Simulation summary

We ran r2SCAN on Ti3Pd2 (110) in P4/mmm, No. 123 (8.0 Å thick layer) (remark: doubtful) and found that its mean distance to the nearest neighbour is 2.701 Å, its distance between the film's outermost nuclei is 6.199 Å and its shortest distance between two atoms is 2.652 Å.